r2SCAN+rVV10 predicts that a freestanding HfO₂ membrane with (101) faces and 5 cation layers, derived from the polar oIII polymorph (Pca2_1) (polar c axis, bare surfaces) (remark: not checked against measurements; includes the effect of the field from its faces' net charge; it may have no barrier to the lower form; only metastable) has an energy above the lowest structure found for this film of 29 meV per cation.

r2SCAN+rVV10 predicts that a freestanding ZrO₂ membrane with (111) faces and 3 cation layers, derived from the polar oIII polymorph (Pca2_1) (polarization along c, fluorine substituted for oxygen 2:1 on both surfaces, 4 O replaced per surface per 46 Å² cell) (remark: not checked against measurements; includes the effect of the field from its faces' net charge; it may have no barrier to the lower form; only metastable) has an energy above the lowest structure found for this film of 69 meV per cation.